{"compound": "ZrS2 (zirconium disulphide)", "space_group": "Fm-3m", "method": "PBEsol", "formation energy [eV per atom]": -1.34, "experiment": "ZrS2 (hexagonal, P-3m1): formation enthalpy = -577.4 kJ/mol, or -1.995 eV/atom (298 K)"}
{"compound": "ordered Zn0.5Cd0.5S0.5Se0.25Te0.25", "space_group": "C2", "system": "superlattice with 1/1 periodicity", "method": "WC", "formation energy [eV per atom]": -0.58}
{"compound": "Ni2FeNb", "space_group": "P4/mmm", "method": "RPA@PBEsol", "remark": "doubtful: it includes the strain energy of another functional's geometry", "formation energy [eV per atom]": -0.10}
{"compound": "BiSbNb2O8", "space_group": "Cm", "system": "1 + 1 superlattice", "method": "LDA", "formation energy [eV per atom]": -2.45}
{"compound": "ZrCr2Se", "space_group": "Cmcm", "method": "BEEF-vdW", "remark": "not the ground state; doubtful: it includes the strain energy of another functional's geometry", "formation energy [eV per atom]": -0.07}
{"compound": "ordered TlAlPSb0.5As0.5", "space_group": "Pmm2", "system": "superlattice with 1/1 periodicity", "method": "MS1", "formation energy [eV per atom]": -0.11}
{"compound": "B4SbAsP2", "space_group": "Pm", "system": "superlattice with 2/2 periodicity", "method": "PBEsol+D3(BJ)", "remark": "doubtful: it includes the strain energy of another functional's geometry", "formation energy [eV per atom]": -0.06}
{"compound": "NbZrC", "space_group": "P-3m1", "system": "superlattice with 4/4 periodicity", "method": "LDA", "remark": "doubtful: it includes the strain energy of another functional's geometry", "formation energy [eV per atom]": -0.57}